[r2SCAN+rVV10] AlN (wurtzite), Li content 8.33% and V content 8.33% of cation sites, stress-free, Al₄₀Li₄V₄N₄₈ SQS supercell, one configuration: mean internal coordinate u = 0.3882
[r2SCAN+rVV10] wurtzite Zn₀.₆₇Mg₀.₃₃O doped with Hf (4.17% of cation sites), charge-compensated by cation vacancies (4.17% of cation sites), stress-free, Zn₂₈Mg₁₆Hf₂O₄₈ SQS supercell, one configuration: mean internal coordinate u = 0.4108